First-principles data

Formula	Symmetry	Case	Theory	Remark	Result
a-InGaZnO (In:Ga:Zn = 1:1:4)	-	Zn atom (bonded to 4 O; 3.42 Å from the defect) at an O vacancy holding one H (charge +1; as H on metal; the missing O was bonded to 1 Ga and 2 Zn; nearest metals Ga at 1.7 Å, Zn at 1.9 Å, Zn at 2.9 Å, Ga at 3.4 Å and Zn at 3.4 Å)	DFT (r2SCAN)	not checked against measurements; a learned potential made the glass; without the cell's charged background, about 0.2 eV higher per unit of positive charge; with the core hole its sign may differ	initial-state Zn 1s binding energy relative to the average for zinc in the defect-free film 0.50 eV; initial-state Zn 1s core-level binding energy shift relative to the same atom in the defect-free structure -0.01 eV
Ru	P63/mmc	free-standing 1.07 nm thick (0001) film, 5 atomic layers, 300 K, current along [11-20]	PBEsol on rescaled r2SCAN geometries	not checked against measurements	ballistic-limit G/W 24.7 G₀/nm; ballistic conductance normalised to cross-sectional area 1.81 ×10¹⁵ S/m²; ballistic conductance per unit area relative to bulk 1.23; CRTA conductivity divided by the bulk value at identical τ 1.03
amorphous Ga2O3	-	O atom (neighbours Ga at 1.83 Å (which has 4 O), Ga at 1.92 Å (5 O), Ga at 1.99 Å (3 O); 3.23 Å from the defect) at an O vacancy (charge 0; the missing O was bonded to 3 Ga; nearest metals Ga at 1.6 Å, Ga at 1.6 Å, Ga at 3.0 Å, Ga at 3.1 Å and Ga at 3.8 Å), 1 eV broadening, energy scale calibrated to ZnO's measured peak	LAK with a full core hole on r2SCAN geometries	not checked against measurements; a learned potential made the glass	O K-edge absorption cross section at the 1st of 3 peaks 1.23 Mb; O K-edge XAS peak cross-section (peak 2 of 3) 1.19 Mb; photoabsorption cross-section σ at the 3rd of 3 O K-edge peaks 0.40 Mb
P on the Se sublattice in 2D Janus WSSe (2H, free-standing monolayer)	-	-	dielectric-dependent range-separated hybrid r2SCAN	a charge is only barely stable	equilibrium charge state at midgap -1 e; upper end of the range of stable charges 1 e; smallest stable q (signed) -1 e
a-Al2O3 slab with 7.2 surface OH per nm²	-	reaction SiCl4 → SiCl3* + Cl*, 1.11 nm² cell	ωB97M-V//r2SCAN+rVV10	r2SCAN+rVV10 missed its lab check on barriers; a higher saddle may lie on the way; includes a surface proton's move; one patch of a glass that a learned potential made; other bonds change too; the slab has a lower form	activation barrier relative to the adsorbed state 0.13 eV
the reaction SiHF* → SiH* + F* on Mo(110)	-	-	optB88-vdW//rev-vdW-DF2	the same calculation in rev-vdW-DF2 missed its lab check	activation energy from the adsorbed reactant 0.87 eV
ZrO2 in the polar orthorhombic phase (space group Pca2_1, No. 29) with uncompensated V_O on 6.25% of O sites	-	stress-free, Zr32O60 cell, lowest unconstrained path found for polarization reversal in 32 formula units	r2SCAN+rVV10	the saddle is unconfirmed	volume per cation site at the transition state 33.62 Å^3; calculated band gap (at the transition state) 1.23 eV
interstitial H in non-crystalline In-Zn oxide of metal ratio In:Zn = 1:3	-	mean over O sites bonded to 2 In + 2 Zn	DFT (r2SCAN)	a learned potential made the glass; not checked against measurements	energy relative to the average O site, charge +1 0.12 eV
CH4 adsorbate on a fluorinated anatase TiO2(101) slab with 5.2 nm⁻² terminal F and 5.2 nm⁻² bridging F	-	coverage 0.86 per nm², intact	rev-vdW-DF2//r2SCAN+rVV10	not checked against measurements	binding energy to the surface (negative if bound) -0.10 eV
fluorinated wurtzite ZnO (10-10) surface with an F coverage of 11.9 nm⁻²	-	reaction Zn* + 2 F* + 2 CH4(g) → Zn vacancy + Zn(CH3)2(g) + 2 HF(g) at a top Zn atom (originally bonded to 4 F and 1 O), 1.34 nm² cell	ωB97M-V//r2SCAN+rVV10	r2SCAN+rVV10 missed its lab check on which materials etch; the surface is metastable, as it has a lower form	overall reaction energy per removed atom 4.38 eV
gas-phase reaction Hf(NMe2)3(NEt2) → Hf(NMe2)2(NEt2) + NMe2	-	-	ωB97M(2)//PBE0-D3(BJ)	not checked against measurements	DH_298 (bond dissociation enthalpy) 399.5 kJ/mol
gas-phase dissociative electron attachment e⁻ + Sn(NMe2)2 → Sn(NMe2) + NMe2⁻	-	-	r2SCAN-D4//ωB97X-D3(BJ)	not checked against measurements	E_th (thermochemical, 0 K) 1.94 eV
Nb-doped ZnO (P63mc, 2.08% of Zn sites substituted, 8.8×10²⁰ cm⁻³)	-	periodic array of neutral dopants, at the undoped r2SCAN lattice, site symmetry m, no spin-orbit coupling	TASK on r2SCAN geometries	not checked against measurements; another form is close in energy, and other methods may prefer it; dopant states pin the Fermi level, so the carrier count is an estimate	band velocity relative to the undoped band's (corrected for the array's band folding, conduction band, at the level that 2 electrons per dopant would reach) 0.99; spectral weight kept by the unfolded band (conduction band, at the level that 2 electrons per dopant would reach) 96 %; share of the band on Nb (conduction band, at the level that 2 electrons per dopant would reach) 0.9 %; share of the band on the replaced atom before doping (conduction band, at the level that 2 electrons per dopant would reach) 0.9 %
clean Rh(111)	-	intact adsorbed EtOH, coverage 1.01 per nm²	r2SCAN on r2SCAN+rVV10 geometries	-	work function after adsorption 4.24 eV
gas-phase electron-impact dissociative ionization Zn(SiH3) + e⁻ → SiH3⁺ + Zn + 2e⁻	-	-	ωB97M-V//ωB97X-D3(BJ)	not checked against measurements	E_th (thermochemical, 0 K) 8.60 eV
non-crystalline Si3N4 with 4.3 surface NH2 and 4.3 surface NH per square nanometer	-	reaction Mo(CO)6 → MoC6O6(NH2)* (in which the surface's Si-N bond parts, with what it took from the surface in brackets) at a full inhibitor layer of 2,2,6,6-tetramethyl-3,5-heptanedione (enol) (bound by Hthd + NH2* → C11H19O2* + NH3; 1.7 per nm²), less one molecule per cell,, 1.16 nm² cell, gas at 10 Pa	transition-state theory on rev-vdW-DF2//r2SCAN+rVV10	not checked against measurements; its edge-sharing tetrahedra may be unusually reactive; one patch of a glass that a learned potential made; the reference layer relaxed to a lower form; the slab has a lower form; with estimated vibrations	log10 k_fwd (k_fwd in s⁻¹, adsorbed reactant) at 250 °C -1.9
SiCl(CH3)2* dissociation into SiClCH3* and CH3* on Co(0001)	-	-	RPBE//rev-vdW-DF2	-	activation energy from the adsorbed reactant 0.76 eV
monoclinic ZrO2	P21/c	H on O's site, threefold O site, charge +1, no free-carrier scattering, 1e20 defects/cm³, 300 K, relaxation-time approximation	r2SCAN + T-matrix and Boltzmann transport	this method missed its lab check on dopants that give free carriers; the defect's scattering is probably a little low; the host's anharmonic force constants fit less well than usual	vibrational frequency below which modes carry 50% of the phonon heat flux 2.8 THz; Λ_ph at 50% cumulative κ_ph 26 nm
gas-phase reaction Al(CH3CH(CH2)CH3)I2 → Al(CH3)I2 + CH3CHCH2	-	-	PBE0-D3(BJ)	not checked against measurements	ΔH_r(T = 298 K) 92.7 kJ/mol; ΔS_reaction (T = 298 K, P = 1 bar) 184 J/(mol K)
gas-phase dissociation RhMeCl → RhMe + Cl	-	-	CCSD(T)//ωB97X-D3(BJ)	not checked against measurements; a ground state's spin is unsure	bond dissociation energy (BDE) at 0 K 3.31 eV
tetragonal (P42/nmc) HfO2 with Ce on 6.25% of the cation sites	-	clamped to the polar phase's (001) plane at -1% biaxial strain, in its own lowest orientation, one quasi-random Hf30Ce2O64 cell	DFT (PBEsol)	the same calculation in r2SCAN+rVV10 missed its lab check	ε_r^S (static, mean) 61.9; strain-clamped static relative permittivity normal to the film, fourfold axis perpendicular to the film normal 87.5; smallest principal value of ε_r^S (static) 19.5; intermediate principal component of the static permittivity tensor (clamped) 78.3; maximum principal value of the clamped static dielectric tensor (constant strain) 87.7
amorphous WO3 with an OH density of 4.1 nm⁻², as a model of native W oxide	-	reaction O-H* + MoO2Cl2 → O-MoO2Cl* + HCl at a full inhibitor layer of ethanol (bound by EtOH + OH* → C2H5O* + H2O; 3.4 per nm²), 1.46 nm² cell, gas at 10 Pa	transition-state theory on rev-vdW-DF2//r2SCAN+rVV10	not checked against measurements; one patch of a glass that a learned potential made; with estimated vibrations	base-10 logarithm of the per-site net rate in s⁻¹ at 250 °C, assuming no competing reactions -4.4; base-10 logarithm of the per-site net rate in s⁻¹ at 400 °C, assuming no competing reactions -3.4; base-10 logarithm of the per-site net rate in s⁻¹ at 550 °C, assuming no competing reactions -2.8
polar orthorhombic (Pca21) HfO2 with Ti on 6.25% of the cation sites	-	clamped to the polar phase's (111) plane at 0% biaxial strain, in its own lowest orientation, one quasi-random Hf30Ti2O64 cell	r2SCAN+rVV10	not checked against measurements	shortest axis of the pseudocubic unit cell 4.996 Å; b_pc (a_pc ≤ b_pc ≤ c_pc) 5.027 Å; pseudocubic long-axis length 5.224 Å
thermal ALD of RhAl on Al/Rh-terminated RhAl(110) from [RhCl(PF3)2]2, then Al(CH3)3, then H2	-	doses: 10 Pa for 2 s then 100 Pa for 10 s then 100 Pa for 10 s, with 5 s purges	a mean-field microkinetic model on rev-vdW-DF2 (worse than guessing on published processes)	this model missed its lab check; growth from the precursor alone may be false; unlimited, CVD-like growth from an endless supply of gas, with solid Rh2P favoured; the amount may depend on the film's assumed reach	net Al atom uptake per ALD cycle at 400 °C 54 atoms/nm²; net Rh atom uptake per ALD cycle at 400 °C 53 atoms/nm²